First-principles data

When the reaction SiMe3(NHSiMe3) → hmds* + H* (by N-H scission, opening one of the surface's Si-O bonds; SiMe3(NHSiMe3) = hexamethyldisilazane) on methylated amorphous SiO2 (a model of SiOCH), with 2.8 Si-CH3 and 1.4 OH per nm² (1.45 nm² cell) is calculated with HSE06-D3(BJ)//r2SCAN+rVV10 (remark: not checked against measurements; one patch of a glass that a learned potential made; the slab may have a lower form), the ΔE_rxn (separated reactants → adsorbed products) is 0.86 eV. When MoO₂(CH₃)I* → MoO₂I* + CH₃* on Mo(321) is calculated with RPBE//rev-vdW-DF2 (remark: this method puts whole depositions too far uphill), the ΔE_rxn (species adsorbed separately) is -0.33 eV. We ran optB88-vdW//rev-vdW-DF2 on *CH₃C(CH₂)C(CH₃)CHO → *CH₃C(CH)C(CH₃)CHO + *H over Ru(101̄5) (remark: not checked against measurements) and found that its ΔE_rxn (species adsorbed separately) is 0.39 eV. When the reaction W(OH)* → WO* + H* on Si-terminated tetragonal WSi2(112) is calculated with r2SCAN+rVV10//rev-vdW-DF2 (remark: this method puts whole depositions too far uphill), the ΔE_rxn (species adsorbed separately) is -0.42 eV. We ran r2SCAN+rVV10//rev-vdW-DF2 on the reaction CNH2* → NH2* + C* on Ir(111) (remark: not checked against measurements) and found that its ΔE_rxn (species adsorbed separately) is 0.25 eV. When the reaction CH2CHCHO* + O* → CHCHCHO* + OH* on Cu(111) is calculated with RPBE//rev-vdW-DF2 (remark: not checked against measurements), the ΔE_rxn (species adsorbed separately) is -0.19 eV. We ran r2SCAN+rVV10//rev-vdW-DF2 on SiCl₃CH₃* decomposition to SiCl₂CH₃* + Cl* on the Si termination of C49-TiSi₂(021) in the a < c < b cell setting (remark: not checked against measurements) and found that its ΔE_rxn (species adsorbed separately) is -1.17 eV. We ran HSE06-D3(BJ)//r2SCAN+rVV10 on the reaction [C2H5O]* + Hf(NMe2)4 → NMe2* + [C2H5O]Hf(NMe2)3 (Hf(NMe2)4 = tetrakis(dimethylamido)hafnium) at a full inhibitor layer of ethanol (bound by EtOH + OH* → C2H5O* + H2O; 5.9 per nm²) on amorphous HfO2 with 6.7 OH per nm² (1.19 nm² cell) (remark: not checked against measurements; one patch of a glass that a learned potential made) and found that its ΔE_rxn (separated reactants → adsorbed products) is -0.35 eV and its reaction energy from the separated reactants to the separated products is 0.39 eV. We ran rev-vdW-DF2//r2SCAN+rVV10 on the reaction O-H* + MoO2Cl2 → O-MoO2Cl* + HCl at a full inhibitor layer of methanethiol (bound by MeSH + OH* → CH3S* + H2O; 4.5 per nm²), less one molecule per cell, on a-Al₂O₃ (7.2 OH/nm²) (1.11 nm² surface unit cell) (remark: not checked against measurements; one patch of a glass that a learned potential made; the slab has a lower form) and found that its ΔE_rxn (separated reactants → adsorbed products) is -0.67 eV. When the reaction TaH3Cp2* → TaH2Cp2* + H* on Si-terminated TaSi2(10-12) is calculated with optB88-vdW//rev-vdW-DF2 (remark: this method puts whole depositions too far uphill), the ΔE_rxn (species adsorbed separately) is -0.88 eV. When the reaction NbHCp2* → NbH(Cp)* + (Cp)* on Si-terminated NbSi2(10-12) is calculated with rev-vdW-DF2 (remark: this method puts whole depositions too far uphill), the ΔE_rxn (species adsorbed separately) is -1.08 eV. When the reaction Rh(acac)(cod)* + O* → Rh(cyclo[CH2CH2CHCHCH2CHCHCH])(acac)* + OH* on Rh(211) (acac: acetylacetonate, cod: 1,5-cyclooctadiene) is calculated with rev-vdW-DF2 (remark: this method puts whole depositions too far uphill), the ΔE_rxn (species adsorbed separately) is -1.45 eV. When the reaction MoCl5 → MoCl4* + Cl* at a full inhibitor layer of butyl(dimethylamino)dimethylsilane (bound by SiMe2(nBu)(NMe2) → SiC8H20N* + ½ H2; 2.0 per nm²), less one molecule per cell, on bare tungsten(110) (1.48 nm² surface unit cell) is calculated with rev-vdW-DF2//r2SCAN+rVV10 (remark: not checked against measurements; other bonds change too), the ΔE_rxn (separated reactants → adsorbed products) is -6.34 eV. When the reaction H* + H* → H2(g) (recombinative desorption) at neighbouring atoms of two dimers in one row (Si-H and Si-H) on otherwise clean Si(001)-2×1 with one Sb atom at the other end of the first atom's dimer (surface cell area 2.36 nm²) is calculated with RPBE//r2SCAN+rVV10 (remark: not checked against measurements; a bare dimer is flat rather than buckled in some state), the ΔE_rxn (separated products) is 1.72 eV, the reaction energy to the adsorbed products, before desorption is 1.97 eV and the energy of desorption of the gaseous product is -0.25 eV. We ran RPBE//rev-vdW-DF2 on the elementary step MoO₂(NH₃)Cl₂* → MoO₂(HCl)(NH₂)Cl* on β-Mo₂N(001) with Mo/N termination (remark: this method puts whole depositions too far uphill) and found that its ΔE_rxn (species adsorbed separately) is 1.23 eV. When the reaction SiH2(g) + H* → SiH3* (insertion in a surface bond) at a surface Si atom on Si(001)-(2×1):H at an in-plane strain of +3.0% (surface cell area 2.51 nm²) is calculated with r2SCAN+rVV10 (remark: not checked against measurements; a structure isn't fully relaxed), the ΔE_rxn from the separated reactants to the product is -2.98 eV.